Relaxed structures from a DFT study of As on Al's site at the As core of the 90° Shockley partial in AlAs (F-43m)

They can include metastable forms and reference structures, such as a clean host or a free molecule. Learned potentials proposed many of the starting structures, and made any amorphous part.

The defect in the dipole's cell (Al287As289), relaxed in r2SCAN:
576
Lattice="19.6482 -19.728 0.0167 22.0094 19.728 -0.0284 0 0 16.0645" pbc="T T T"
As 10.981 -10.283 0.015
As 17.98 -10.268 0.005
Al 20.304 -9.448 0.006
As 20.341 -6.985 0.01
As 27.232 -6.992 0.006
Al 22.661 -6.159 0.008
Al 29.539 -6.209 0.012
Al 8.612 -6.126 0.013
As 8.519 -3.67 0.014
As 15.849 -3.695 -0.001
As 22.782 -3.694 0.015
As 29.606 -3.742 -0.005
Al 3.818 -2.862 0.002
Al 18.208 -2.873 0.007
Al 25.103 -2.872 0.009
As 18.572 -0.429 0.001
Al 1.106 0.419 0.002
Al 7.93 0.403 0.036
Al 20.883 0.427 -0.003
As 28.159 2.846 0.041
As 35.478 2.833 -0.012
As 21.184 2.877 0.008
Al 23.505 3.722 0.012
Al 16.683 3.754 0.004
As 30.629 6.07 0.023
As 16.753 6.195 0.007
As 23.628 6.177 0.007
Al 19.047 7.002 0.003
Al 25.958 6.989 0.008
Al 32.977 6.95 -0.011
As 12.154 9.422 -0.016
As 19.068 9.453 0
As 26 9.451 -0.002
Al 14.458 10.211 0.019
Al 21.366 10.285 -0.007
Al 28.328 10.275 0.005
As 21.326 12.744 -0.019
As 28.301 12.741 -0.012
Al 16.724 13.479 -0.017
Al 23.633 13.569 -0.02
As 3.441 -0.415 0.064
As 25.313 -0.379 0.089
Al 30.639 3.571 0.069
As 14.436 12.656 0.053
Al 31.919 -3.028 0.185
Al 13.972 0.614 0.254
As 32.448 -0.614 0.642
Al 11.647 0.605 1.364
As 34.746 -0.615 1.714
As 12.258 -3.579 1.859
As 10.965 2.932 1.922
As 16.98 -16.841 1.998
Al 19.294 -16.012 2.008
As 19.175 -13.555 2.01
As 26.064 -13.522 1.99
Al 14.478 -12.76 2.01
Al 21.487 -12.735 2.012
As 14.474 -10.279 2.009
As 21.452 -10.275 2.012
As 28.336 -10.272 1.996
Al 30.652 -9.524 2.004
Al 9.827 -9.404 2.027
Al 16.813 -9.449 2.015
Al 23.759 -9.448 2.014
As 30.645 -7.087 2.003
As 16.854 -6.98 2.022
As 23.786 -6.99 2.016
As 9.842 -6.911 2.018
Al 19.191 -6.163 2.02
Al 26.096 -6.19 2.012
Al 12.192 -6.063 1.951
As 5.035 -3.67 2.018
As 19.32 -3.7 2.031
As 26.177 -3.723 2.017
Al 35.153 -3.041 1.984
Al 21.654 -2.866 2.027
Al 28.477 -2.947 1.976
Al 14.7 -2.819 1.99
As 21.926 -0.408 2.044
As 28.752 -0.438 1.96
Al 4.647 0.425 2.049
Al 17.537 0.405 2.043
Al 39.343 0.436 1.956
As 4.226 2.871 1.994
As 17.763 2.865 2.014
As 24.642 2.905 2.039
Al 34.211 3.59 1.996
Al 20.06 3.706 2.023
Al 6.489 3.757 1.961
Al 13.231 3.792 1.973
As 34.145 6.083 1.992
As 13.294 6.228 2.005
As 20.175 6.164 2.014
As 27.129 6.157 2.018
Al 8.713 7.014 1.957
Al 15.603 6.981 2.014
Al 22.48 7.005 2.017
Al 29.483 6.95 2.039
As 15.615 9.424 2.022
As 29.514 9.438 2.012
As 22.521 9.465 2.005
Al 17.909 10.248 2.009
Al 24.838 10.292 2.005
As 17.874 12.702 2
As 24.813 12.755 1.993
Al 20.162 13.546 1.991
Al 27.135 13.594 1.997
As 20.048 16.004 1.97
Al 22.334 16.849 1.972
As 22.005 19.305 1.977
Al 32.939 -6.314 2.099
Al 7.36 -2.791 2.055
As 15.264 -0.424 2.068
Al 24.224 0.477 2.089
As 31.765 2.784 2.134
Al 27 3.696 2.074
As 32.899 -3.877 2.217
As 7.025 -0.342 2.176
Al 31.058 0.426 2.367
As 11.794 -0.39 3.679
Al 35.751 0.415 3.836
Al 11.203 -2.761 3.929
As 38.128 -0.423 3.894
As 20.444 -16.85 4.014
Al 22.746 -16.022 4.022
As 15.677 -13.564 4.013
As 22.63 -13.566 4.019
Al 18.006 -12.739 4.016
Al 24.929 -12.741 4.015
As 10.991 -10.276 4.029
As 17.98 -10.277 4.018
As 24.885 -10.288 4.018
Al 20.303 -9.455 4.02
Al 27.189 -9.494 4.01
Al 13.317 -9.401 4.01
As 27.185 -7.051 4.019
As 20.342 -6.994 4.023
As 13.337 -6.912 3.992
Al 29.499 -6.332 4.005
Al 22.657 -6.165 4.024
Al 15.697 -6.124 4.029
Al 8.687 -6.007 4.029
As 29.483 -3.903 3.978
As 36.291 -3.774 4.012
As 15.797 -3.658 4.043
As 22.778 -3.703 4.028
As 8.716 -3.492 4.035
Al 3.8 -2.872 4.017
Al 18.177 -2.856 4.039
Al 25.091 -2.879 4.028
As 3.45 -0.42 4.012
As 25.362 -0.418 4.04
Al 1.133 0.425 3.991
Al 14.089 0.389 4.046
Al 27.644 0.449 3.954
As 14.321 2.861 3.968
As 21.188 2.881 4.038
As 35.456 2.857 3.984
As 7.561 3.015 3.995
Al 16.618 3.68 4.014
Al 37.799 3.703 3.97
Al 9.862 3.785 3.951
As 16.722 6.138 4.019
As 9.855 6.232 3.96
As 23.638 6.194 4.029
Al 12.153 7.014 4.007
Al 19.022 6.969 4.021
Al 25.969 7.013 4.027
Al 32.99 6.963 4.009
As 19.056 9.426 4.012
As 12.149 9.451 4.011
As 26.022 9.481 4.012
Al 14.466 10.2 4.034
Al 21.355 10.269 4.013
Al 28.356 10.32 4.013
As 21.321 12.729 3.999
As 28.363 12.807 4
Al 16.726 13.496 4.011
Al 23.626 13.559 3.998
As 23.506 16.016 3.982
Al 18.888 16.85 3.963
As 18.539 -0.412 4.108
Al 20.861 0.43 4.084
As 28.199 2.854 4.062
Al 30.62 3.63 4.134
Al 23.505 3.738 4.05
As 30.645 6.11 4.071
As 14.454 12.636 4.064
Al 31.706 -3.049 4.209
Al 8.047 0.616 4.269
As 31.168 -0.624 4.7
Al 10.367 0.604 5.384
As 28.881 -0.616 5.774
As 34.832 -0.481 5.871
Al 39.306 0.422 5.918
As 10.975 2.938 5.938
As 16.959 -16.852 6.009
Al 19.281 -16.024 6.02
As 19.166 -13.564 6.027
As 26.062 -13.522 6.038
Al 14.515 -12.72 6.022
Al 21.481 -12.743 6.029
As 14.493 -10.251 6.014
As 21.444 -10.283 6.03
As 28.337 -10.274 6.02
Al 23.752 -9.457 6.025
Al 30.647 -9.502 6.035
Al 9.831 -9.399 6.037
Al 16.828 -9.438 6.026
As 30.639 -7.059 6.036
As 16.87 -6.977 6.024
As 23.776 -7.002 6.032
As 9.843 -6.909 6.035
Al 19.205 -6.16 6.032
Al 26.086 -6.213 6.031
Al 12.191 -6.06 6.022
As 26.16 -3.758 6.035
As 5.012 -3.701 6.018
As 19.34 -3.702 6.034
As 12.249 -3.574 6.025
Al 28.469 -3.038 5.99
Al 21.675 -2.864 6.043
Al 35.132 -2.948 5.996
Al 7.325 -2.808 6.026
As 4.216 2.876 6.021
As 17.736 2.864 6.033
As 24.669 2.897 6.046
Al 13.263 3.725 5.984
Al 20.047 3.698 6.041
Al 27.019 3.719 6.05
Al 34.277 3.697 6.026
Al 6.489 3.756 6.029
As 13.288 6.177 6.001
As 20.168 6.159 6.032
As 27.129 6.179 6.037
As 34.197 6.161 6.013
Al 8.715 7.007 5.981
Al 15.593 6.961 6.026
Al 22.477 7 6.037
As 15.614 9.406 6.036
As 22.517 9.459 6.024
As 29.511 9.468 6.029
Al 17.909 10.234 6.019
Al 24.836 10.281 6.022
As 17.883 12.685 6.007
As 24.804 12.741 6.007
Al 20.163 13.553 6.002
Al 27.124 13.572 6.004
As 20.048 16.016 5.974
Al 22.335 16.858 5.986
As 22.009 19.317 5.962
Al 32.945 -6.308 6.077
As 32.914 -3.866 6.134
Al 14.662 -2.795 6.072
As 6.753 -0.409 6.101
As 22.023 -0.415 6.059
Al 4.481 0.415 6.059
Al 17.361 0.418 6.104
Al 24.334 0.449 6.068
As 31.943 2.831 6.139
Al 29.474 6.992 6.057
As 14.98 -0.349 6.201
Al 32.609 0.445 6.378
As 10.223 -0.404 7.683
Al 10.838 -2.783 7.938
Al 27.944 0.425 7.94
Al 35.964 0.394 7.852
As 20.432 -16.852 8.032
Al 22.733 -16.022 8.04
As 15.681 -13.556 8.033
As 22.632 -13.559 8.038
Al 18.009 -12.731 8.037
Al 24.922 -12.698 8.032
As 10.992 -10.262 8.048
As 17.981 -10.267 8.038
As 24.898 -10.247 8.035
Al 27.208 -9.453 8.028
Al 13.329 -9.424 8.029
Al 20.305 -9.448 8.04
As 13.371 -6.951 8.008
As 20.346 -6.984 8.044
As 27.231 -6.997 8.04
Al 22.665 -6.157 8.045
Al 29.542 -6.218 8.045
Al 8.613 -6.123 8.046
Al 15.722 -6.145 8.036
As 29.608 -3.75 8.029
As 36.293 -3.803 7.98
As 8.52 -3.667 8.048
As 15.857 -3.689 8.036
As 22.803 -3.692 8.049
Al 3.819 -2.862 8.035
Al 18.218 -2.867 8.05
Al 25.127 -2.862 8.047
As 18.591 -0.425 8.049
As 25.565 -0.413 7.994
As 38.268 -0.434 7.953
Al 1.105 0.419 8.035
As 35.475 2.83 8.015
As 7.625 2.879 8.01
As 21.194 2.877 8.048
As 28.245 2.866 8.017
As 14.398 3.015 8.02
Al 37.8 3.709 8.001
Al 9.879 3.768 7.954
Al 16.68 3.758 8.041
As 9.85 6.213 7.985
As 16.752 6.199 8.041
As 23.635 6.176 8.045
Al 12.156 6.982 8.009
Al 19.045 7.005 8.04
Al 32.993 6.978 8.025
As 12.151 9.423 8.015
As 19.067 9.456 8.034
As 26.001 9.455 8.035
Al 14.46 10.198 8.04
Al 21.365 10.289 8.03
Al 28.329 10.282 8.04
As 21.326 12.746 8.016
As 28.302 12.746 8.022
Al 16.725 13.476 8.006
Al 23.634 13.569 8.016
As 23.517 16.028 7.998
Al 18.894 16.829 7.984
As 3.44 -0.415 8.098
Al 7.931 0.404 8.07
Al 20.912 0.423 8.058
Al 30.64 3.644 8.104
Al 23.521 3.718 8.055
As 30.654 6.124 8.055
Al 25.964 6.993 8.05
As 14.442 12.638 8.062
Al 31.931 -3.041 8.199
Al 13.97 0.617 8.296
As 32.5 -0.632 8.639
Al 11.647 0.607 9.399
As 34.772 -0.626 9.736
As 12.261 -3.575 9.892
As 16.976 -16.842 10.03
Al 19.291 -16.012 10.04
As 19.175 -13.554 10.043
As 26.063 -13.521 10.024
Al 14.483 -12.756 10.043
Al 21.488 -12.732 10.044
As 14.481 -10.274 10.042
As 21.456 -10.272 10.045
As 28.333 -10.27 10.034
Al 30.649 -9.524 10.038
Al 16.819 -9.444 10.049
Al 23.763 -9.441 10.047
As 30.643 -7.09 10.041
As 23.799 -6.982 10.049
Al 26.108 -6.168 10.047
Al 12.195 -6.059 9.984
Al 35.172 -3.056 10.002
Al 28.538 -2.917 10.043
Al 14.704 -2.815 10.024
As 28.879 -0.459 9.983
Al 24.434 0.427 10.044
Al 39.326 0.434 9.98
As 4.225 2.872 10.027
As 10.963 2.933 9.956
As 17.764 2.87 10.048
As 24.702 2.881 10.049
Al 34.2 3.592 10.025
Al 6.488 3.758 9.994
Al 13.228 3.795 10.006
As 27.147 6.147 10.048
As 34.155 6.088 10.022
As 13.291 6.231 10.037
As 20.177 6.167 10.048
Al 8.711 7.015 9.992
Al 15.6 6.985 10.047
Al 22.484 7.005 10.05
As 29.518 9.448 10.047
As 22.522 9.465 10.04
Al 17.905 10.252 10.04
Al 24.84 10.289 10.042
As 17.868 12.706 10.031
As 24.813 12.754 10.029
Al 20.157 13.549 10.023
Al 27.134 13.594 10.032
As 20.041 16.008 10
Al 22.328 16.851 10.003
As 21.993 19.306 10.005
Al 9.832 -9.397 10.061
As 16.865 -6.974 10.056
As 9.844 -6.906 10.052
Al 32.95 -6.355 10.11
Al 19.204 -6.155 10.055
As 5.033 -3.67 10.053
As 19.348 -3.692 10.065
As 26.221 -3.704 10.053
Al 21.693 -2.855 10.06
Al 7.359 -2.79 10.089
As 15.271 -0.421 10.104
As 22.067 -0.406 10.057
Al 4.645 0.425 10.082
Al 17.544 0.409 10.079
As 31.773 2.797 10.141
Al 20.064 3.708 10.054
Al 27.068 3.676 10.058
Al 29.491 6.963 10.074
As 15.611 9.428 10.055
As 32.939 -3.934 10.194
As 7.025 -0.342 10.21
Al 31.152 0.407 10.357
As 11.792 -0.39 11.712
As 38.123 -0.424 11.926
Al 35.741 0.407 11.889
As 20.443 -16.848 12.046
As 15.677 -13.567 12.046
Al 18.006 -12.737 12.05
Al 24.93 -12.734 12.048
Al 27.19 -9.475 12.047
Al 13.319 -9.4 12.042
As 13.34 -6.91 12.024
Al 29.508 -6.313 12.05
As 29.536 -3.894 12.029
As 36.287 -3.775 12.049
Al 11.202 -2.761 11.961
As 3.444 -0.419 12.044
Al 1.125 0.425 12.021
As 14.32 2.864 11.999
As 35.447 2.851 12.015
As 7.561 3.015 12.029
Al 16.616 3.686 12.044
Al 23.531 3.716 12.047
Al 37.791 3.698 12.004
Al 9.862 3.786 11.984
As 9.855 6.232 11.993
Al 12.152 7.016 12.04
Al 32.994 6.961 12.039
As 19.052 9.43 12.045
As 12.148 9.453 12.045
As 26.026 9.466 12.047
Al 21.352 10.272 12.045
Al 28.356 10.317 12.049
As 21.316 12.731 12.032
As 28.363 12.804 12.035
Al 16.721 13.496 12.045
Al 23.622 13.56 12.031
As 23.5 16.017 12.015
Al 18.883 16.85 11.997
Al 22.745 -16.019 12.054
As 22.632 -13.562 12.052
As 10.994 -10.276 12.061
As 17.985 -10.274 12.052
As 24.889 -10.279 12.052
Al 20.309 -9.449 12.054
As 20.357 -6.987 12.057
As 27.193 -7.03 12.059
Al 22.676 -6.151 12.058
Al 15.701 -6.122 12.06
Al 8.686 -6.008 12.063
As 15.806 -3.655 12.073
As 22.822 -3.69 12.063
As 8.715 -3.493 12.068
Al 3.796 -2.871 12.05
Al 18.189 -2.852 12.063
Al 25.145 -2.855 12.072
As 18.582 -0.41 12.124
As 25.521 -0.407 12.085
Al 14.087 0.391 12.075
Al 20.922 0.421 12.075
Al 27.886 0.37 12.066
As 28.228 2.831 12.081
As 21.206 2.876 12.057
As 16.719 6.145 12.053
As 30.655 6.103 12.099
As 23.648 6.178 12.052
Al 19.02 6.973 12.051
Al 25.981 6.992 12.053
Al 14.464 10.202 12.071
As 14.45 12.636 12.102
Al 31.795 -3.096 12.18
Al 30.627 3.618 12.156
Al 8.046 0.616 12.302
As 31.472 -0.694 12.519
Al 10.365 0.604 13.417
As 29.351 -0.49 13.87
As 16.957 -16.851 14.042
As 14.49 -10.257 14.046
As 5.01 -3.702 14.049
Al 28.591 -2.864 14.008
Al 35.141 -2.946 14.046
As 34.882 -0.481 13.958
Al 39.299 0.42 13.954
As 10.976 2.938 13.971
Al 13.263 3.726 14.016
Al 27.012 3.683 14.043
As 34.191 6.145 14.045
As 13.288 6.178 14.034
Al 8.715 7.011 14.013
Al 24.835 10.277 14.049
As 17.877 12.688 14.043
As 24.802 12.738 14.037
Al 20.158 13.554 14.036
Al 27.122 13.571 14.036
As 20.04 16.017 14.012
Al 22.329 16.859 14.019
As 22.005 19.318 13.995
Al 19.28 -16.021 14.053
As 19.17 -13.56 14.059
As 26.063 -13.52 14.07
Al 14.509 -12.728 14.055
Al 21.485 -12.734 14.061
As 21.456 -10.27 14.063
As 28.339 -10.27 14.051
Al 30.649 -9.498 14.071
Al 9.829 -9.408 14.068
Al 16.826 -9.441 14.057
Al 23.765 -9.433 14.057
As 30.645 -7.058 14.076
As 16.87 -6.979 14.055
As 23.807 -6.969 14.067
As 9.841 -6.915 14.067
Al 32.95 -6.299 14.124
Al 19.206 -6.161 14.06
Al 12.19 -6.063 14.053
Al 26.119 -6.143 14.069
As 19.342 -3.703 14.06
As 26.26 -3.67 14.082
As 12.249 -3.576 14.055
Al 21.68 -2.868 14.06
Al 7.323 -2.808 14.058
Al 14.663 -2.796 14.098
As 6.75 -0.41 14.133
As 22.037 -0.419 14.08
Al 4.478 0.416 14.089
Al 17.371 0.416 14.111
Al 24.348 0.451 14.05
As 4.216 2.877 14.052
As 17.74 2.863 14.057
As 24.662 2.893 14.071
Al 20.052 3.695 14.056
Al 34.263 3.677 14.061
Al 6.488 3.758 14.061
As 27.135 6.149 14.075
As 20.169 6.157 14.058
Al 15.591 6.967 14.062
Al 22.479 6.993 14.055
Al 29.477 6.971 14.083
As 15.61 9.413 14.076
As 22.517 9.454 14.05
As 29.511 9.452 14.062
Al 17.907 10.237 14.053
As 32.921 -3.863 14.184
As 14.987 -0.349 14.222
As 31.934 2.782 14.162
Al 32.614 0.389 14.371
As 10.222 -0.406 15.714
As 27.743 0.349 15.931
Al 35.986 0.401 15.922
As 13.364 -6.961 16.039
As 36.288 -3.801 16.034
Al 10.838 -2.786 15.968
As 38.284 -0.434 16.005
As 7.626 2.879 16.041
Al 37.802 3.712 16.035
Al 9.881 3.768 15.985
As 9.852 6.212 16.015
Al 12.159 6.982 16.043
As 23.517 16.028 16.028
Al 18.892 16.828 16.028
As 20.433 -16.852 16.063
Al 22.733 -16.021 16.071
As 15.681 -13.555 16.066
As 22.633 -13.558 16.069
Al 18.009 -12.731 16.069
Al 24.922 -12.696 16.063
As 24.899 -10.244 16.066
Al 13.32 -9.436 16.059
Al 27.209 -9.449 16.057
Al 15.716 -6.152 16.065
As 14.4 3.013 16.05
